Simulation summary

TiLi2SiO5 (space group Pnma, No. 62) / PBE0 / calculated direct band gap 6.37 eV / mass density 3.10 g/cm^3 / E_compound − E_competing phases -14 meV/atom